DFT-PBE gives Nb$_{3}$Os$_{5}$Si$_{4}$ [Pm, no. 6] a crystal density of 12.57 g cm⁻³, a decomposition energy (negative if stable) of 41 meV atom⁻¹, a cohesive energy (E$_{coh}$) of 7.22 eV per atom and a density of states at the Fermi level of 0.58 per eV per atom.

r2SCAN+D4 gives F$_{5}$O$_{4}$P$_{3}$ [Cm, no. 8] a crystal density of 2.20 g cm⁻³ and a decomposition energy (negative if stable) of 43 meV atom⁻¹.

DFT-r2SCAN gives TiVPdSb3 [R3c] a crystal density of 7.30 g cm⁻³, a cohesive energy (E$_{coh}$) of 3.86 eV per atom and a density of states at the Fermi level of 0.60 per eV per atom.

r2SCAN+U predicts that FeLiMoO$_{4}$ [Imma, no. 74] has a crystal density of 4.89 g cm⁻³ and a decomposition energy (negative if stable) of 54 meV atom⁻¹.

r2SCAN+U gives Ba$_{2}$F$_{12}$Na$_{2}$V$_{3}$ [R3, no. 146] a crystal density of 3.86 g cm⁻³.

r2SCAN+rVV10 predicts that FeLiSe$_{2}$ [Pna2$_{1}$, no. 33] has a crystal density of 4.02 g cm⁻³ and a cohesive energy (E$_{coh}$) of 3.75 eV per atom.

DFT-r2SCAN gives BaHO$_{2}$V [P4/mmm, no. 123] a crystal density of 5.90 g cm⁻³, a decomposition energy (negative if stable) of -21 meV atom⁻¹ and a cohesive energy (E$_{coh}$) of 5.17 eV per atom.

r2SCAN+rVV10 predicts that BiKO$_{2}$ [I4/mcm, no. 140] has a crystal density of 6.70 g cm⁻³, a decomposition energy (negative if stable) of 388 meV atom⁻¹ and a cohesive energy (E$_{coh}$) of 3.45 eV per atom.

DFT-PBE gives Mg3Pd [Cmcm] a crystal density of 3.69 g cm⁻³, a cohesive energy (E$_{coh}$) of 2.45 eV per atom and a density of states at the Fermi level of 0.38 per eV per atom.

DFT-r2SCAN predicts that F$_{4}$H$_{3}$K [R$\bar{3}$c, no. 167] has a crystal density of 2.14 g cm⁻³, a decomposition energy (negative if stable) of -2 meV atom⁻¹ and a cohesive energy (E$_{coh}$) of 3.50 eV per atom.

r2SCAN+rVV10 predicts that AuBaFTe [P4/nmm, no. 129] has a crystal density of 8.37 g cm⁻³ and a cohesive energy (E$_{coh}$) of 4.45 eV per atom.

r2SCAN+rVV10 gives LiMnP [P4/nmm] a crystal density of 3.18 g cm⁻³, a decomposition energy (negative if stable) of -78 meV atom⁻¹ and a cohesive energy (E$_{coh}$) of 3.63 eV per atom. As measured, it has a density of 3.05 g/cm³ (LiMnP type, measured density).

r2SCAN+U+rVV10 gives AgFeCl6 [P2/m] a crystal density of 3.29 g cm⁻³ and a decomposition energy (negative if stable) of 40 meV atom⁻¹.

DFT-r2SCAN predicts that V2Pt [I4/mmm] has a crystal density of 11.66 g cm⁻³, a decomposition energy (negative if stable) of 170 meV atom⁻¹, a cohesive energy (E$_{coh}$) of 5.39 eV per atom and a density of states at the Fermi level of 1.01 per eV per atom.

DFT-PBE gives NaSiB3 [R-3m] a crystal density of 2.32 g cm⁻³ and a cohesive energy (E$_{coh}$) of 4.97 eV per atom.

DFT-PBE predicts that CrLiSe$_{2}$ [P$\bar{3}$m1, no. 164] has a crystal density of 4.86 g cm⁻³, a decomposition energy (negative if stable) of -43 meV atom⁻¹ and a cohesive energy (E$_{coh}$) of 3.59 eV per atom.

DFT-PBE gives PtGa [P213] a crystal density of 14.31 g cm⁻³, a decomposition energy (negative if stable) of -39 meV atom⁻¹, a cohesive energy (E$_{coh}$) of 4.71 eV per atom and a density of states at the Fermi level of 0.22 per eV per atom.

DFT-r2SCAN predicts that Ni$_{2}$Se$_{2}$Tl [I4/mmm, no. 139] has a crystal density of 7.88 g cm⁻³, a decomposition energy (negative if stable) of 39 meV atom⁻¹, a cohesive energy (E$_{coh}$) of 3.60 eV per atom and a density of states at the Fermi level of 0.51 per eV per atom.

DFT-r2SCAN predicts that anti-CdI2-type CW$_{2}$ has a crystal density of 16.82 g cm⁻³, a cohesive energy (E$_{coh}$) of 7.78 eV per atom and a density of states at the Fermi level of 0.455 per eV per atom. Measurements on CW2 (P-3m1) find a density of 17.2 g/cm³ (Mo2C type, pycnometer). Measurements on CW2 (hexagonal) find a cohesive energy of 8.44 eV per atom (atomization energy from thermochemical data at 298 K).

DFT-r2SCAN predicts that Na8Sr3MgNi4F24 [P1] has a crystal density of 3.83 g cm⁻³, a decomposition energy (negative if stable) of 33 meV atom⁻¹ and a cohesive energy (E$_{coh}$) of 4.48 eV per atom.

r2SCAN+rVV10 gives F$_{6}$RuV [R$\bar{3}$, no. 148] a crystal density of 4.65 g cm⁻³, a decomposition energy (negative if stable) of 7 meV atom⁻¹ and a cohesive energy (E$_{coh}$) of 4.70 eV per atom.

DFT-r2SCAN predicts that B$_{2}$CaO$_{4}$ [C2, no. 5] has a crystal density of 3.32 g cm⁻³, a decomposition energy (negative if stable) of 48 meV atom⁻¹ and a cohesive energy (E$_{coh}$) of 6.58 eV per atom. Experiment gives B2CaO4 (calciborite, Pccn) a density of 2.88 g/cm³ (directly measured, natural mineral).

DFT-r2SCAN gives NaNi$_{2}$O$_{4}$ [P2$_{1}$/m, no. 11] a crystal density of 4.43 g cm⁻³, a decomposition energy (negative if stable) of -14 meV atom⁻¹ and a cohesive energy (E$_{coh}$) of 4.38 eV per atom.

r2SCAN+rVV10 gives defect chalcopyrite CdGa$_{2}$Te$_{4}$ a crystal density of 5.66 g cm⁻³, a decomposition energy (negative if stable) of -16 meV atom⁻¹ and a cohesive energy (E$_{coh}$) of 2.93 eV per atom. In experiments on CdGa2Te4 (I-4), the density is 5.77 g/cm³ (defect chalcopyrite).

r2SCAN+U predicts that CdF$_{6}$Fr$_{2}$Ni [R$\bar{3}$m, no. 166] has a crystal density of 6.87 g cm⁻³ and a decomposition energy (negative if stable) of 1 meV atom⁻¹.

optB86b-vdW gives HgGaI3Br [P-1] a crystal density of 5.54 g cm⁻³.

r2SCAN+rVV10 predicts that MoNiO$_{6}$Sr$_{2}$ [I4/m, no. 87] has a crystal density of 5.90 g cm⁻³, a decomposition energy (negative if stable) of -45 meV atom⁻¹ and a cohesive energy (E$_{coh}$) of 5.78 eV per atom.

r2SCAN+rVV10 gives IInTe [P2$_{1}$/c, no. 14] a crystal density of 5.24 g cm⁻³, a decomposition energy (negative if stable) of -27 meV atom⁻¹ and a cohesive energy (E$_{coh}$) of 2.73 eV per atom. When IInTe (P21/c) is measured, the density is 5.07 g/cm³ (monoclinic, experimental density, not X-ray).

DFT-r2SCAN gives Li$_{2}$NiSb [F$\bar{4}$3m, no. 216] a crystal density of 5.67 g cm⁻³, a decomposition energy (negative if stable) of 63 meV atom⁻¹, a cohesive energy (E$_{coh}$) of 3.06 eV per atom and a density of states at the Fermi level of 0.39 per eV per atom.

DFT-r2SCAN gives AsMnV [F$\bar{4}$3m, no. 216] a crystal density of 6.41 g cm⁻³, a cohesive energy (E$_{coh}$) of 3.92 eV per atom and a density of states at the Fermi level of 0.384 per eV per atom.

DFT-r2SCAN predicts that Ca2YN2 [R3m] has a crystal density of 3.27 g cm⁻³, a decomposition energy (negative if stable) of 14 meV atom⁻¹, a cohesive energy (E$_{coh}$) of 4.88 eV per atom and a density of states at the Fermi level of 0.14 per eV per atom.

DFT-PBE predicts that CrRh$_{2}$Sb [I4/mmm, no. 139] has a crystal density of 10.22 g cm⁻³, a decomposition energy (negative if stable) of 40 meV atom⁻¹, a cohesive energy (E$_{coh}$) of 4.81 eV per atom and a density of states at the Fermi level of 0.65 per eV per atom.